DFT results

Calculations on strontium-doped Hf0.5Zr0.5O2, antipolar orthorhombic phase (Pbca), 3.12% of cation sites doped, 1.56% of oxygen sites vacant as compensation (coherent with the (111) plane of the polar phase at 0% biaxial strain, in its own most stable orientation, one SQS supercell (Zr16Hf15SrO63)) with PBEsol (remark: not checked against measurements) yield an energy difference from the polar Pca2_1 film, E − E_film(Pca2_1) of -12.4 meV per formula unit. With RPBE ΔSCF on r²SCAN+rVV10 geometries, we obtain for a C atom (bonded to 3 F and C; one of 2 alike) of intact adsorbed hexafluoroacetylacetone (enol) on clean NiSi(010) slab (Miller indices referred to the Pnma cell with b shortest) (adsorption density 0.89 nm⁻²) (remark: not checked against measurements; the thin slab distorts; the surface is metastable, as it has a lower form) a core-level C 1s binding-energy shift (relative to C bonded to 3 F and C in gaseous Hhfac, a mean over 2 such atoms, after adding the adsorbate-free surface's work function) of -2.38 eV. Calculations on one triplet O2 molecule in amorphous Y2O3 with r²SCAN+rVV10 (remark: not checked against measurements; a learned potential made the glass; the search can miss sites where the gas takes an electron or reacts; in some cells counted from a lower form of the glass, or the gas is partly an ion, which semilocal DFT favours, or some of the gas's spin passes to the glass, or another electronic state may be lower) yield an energy of solution at the energetically preferred site (w.r.t. the free gas, negative means bound, median of 5 model cells) of 0.08 eV and a zero-point-corrected solution energy at the lowest-energy site (gas-phase reference, negative when bound, median over 5 cells) of 0.12 eV. Calculations on F on O's site in amorphous In-Ga-Zn oxide (In:Ga:Zn = 2:1:3) (at an O site originally bonded to Zn at 1.88 Å, Zn at 1.92 Å, In at 2.04 Å) with HSE06 (remark: a learned potential made the glass; not checked against measurements; one site in one model; includes a lasting rearrangement of the glass) yield a Fermi level, counted upwards from the conduction band minimum, at which the ion takes two electrons and parts into a neutral O vacancy and a distant ion (charge +1) of 0.73 eV.